At the r2SCAN level, P₄S (space group #38) shows a magnetic moment of 0.00 μB/atom.

According to r2SCAN, Li₂RhP₂ (space group #64) has a magnetic moment of 0.00 μB/atom.

At the r2SCAN level, LiTi2Al5 (space group I4/mmm) shows a magnetic moment of 0.00 μB/atom.

At the r2SCAN+rVV10 level, Tl₄ZrS₄ (space group #14) shows a magnetic moment of 0.00 μB/atom.

According to r2SCAN+rVV10, Ca5Au4Te3 (space group P-3m1) has a magnetic moment of 0.00 μB/atom.

At the r2SCAN level, Dy₂TiAl₃ (space group #166) (remark: 4f moments left out) shows a magnetic moment of 0.00 μB/atom.

At the r2SCAN level, rock-salt ThGe shows a magnetic moment of 0.00 μB/atom.

According to PBE0, Mg5CdTe2O12 (space group P1) has a magnetic moment of 0.00 μB/atom.

According to r2SCAN, Sr₂Re₂O₃N₃ (space group #166) has a magnetic moment of 0.00 μB/atom.

According to r2SCAN, MoIr (space group #123) has a magnetic moment of 0.00 μB/atom.

According to r2SCAN, LiCuS₄ (space group #33) has a magnetic moment of 0.00 μB/atom.

According to r2SCAN+rVV10, K2PdBr4 (space group P4/mmm) has a magnetic moment of 0.00 μB/atom.

According to HSE06+D3, SnS2 (space group Pmmn) has a magnetic moment of 0.00 μB/atom.

According to r2SCAN, LuTe (space group P63/mmc) has a magnetic moment of 0.00 μB/atom.

At the r2SCAN level, U2Ru3Ga (space group R-3m) shows a magnetic moment of 0.56 μB/atom.

According to r2SCAN+rVV10, NaTa3O7 (space group I-4m2) has a magnetic moment of 0.00 μB/atom.